DFT results

DFT-HSE06 gives Y₂CdSe₄ [No. 156] (external pressure of 1.5 GPa) a theoretical band gap of 1.09 eV.
PBE0 gives hexagonal boron nitride a theoretical band gap of 5.57 eV. Measurements on it find a band gap of 6.5 eV (hexagonal, approximate).